First-principles data

r2SCAN+rVV10 gives Hg3SO6 (P3121) (under biaxial strain of +1.2% in the (0001) plane) a calculated band gap of 0.81 eV. DFT-PBE gives ZnSiN2 (R-3m) a static dielectric constant of 53.6. MACE-MPA-0 (machine-learned potential) predicts that MgAl (R-3m) has a shear modulus (Hill average) of 24.02 GPa, a Young's modulus (Hill average) of 62.82 GPa, an elastic constant C11 of 79.22 GPa, an elastic constant C12 of 38.94 GPa, an elastic constant C13 of 37.82 GPa and an elastic constant C33 of 105.6 GPa. LAK gives In2BP2As (P3m1) a calculated band gap of 0.00 eV. DFT-r2SCAN gives GaB2P3 (P3m1) a formation energy of -0.25 eV per atom. DFT-PBE predicts that GeSc2Se2Te2 (Imm2) (pressurized to 2 GPa) (remark: doubtful: the gap is so narrow that the bands may be crossed or inverted) has a calculated band gap of 0.05 eV. rSCAN gives Co4NiSi10 (Immm) a density of states within about 0.4 eV of the Fermi level of 0.272 states/eV per atom. revTPSS gives TiPtNi2Si4 (Pm) (in the HfPtNi2Si4 lattice) a density of states within about 0.2 eV of the Fermi level of 0.468 states/eV per atom.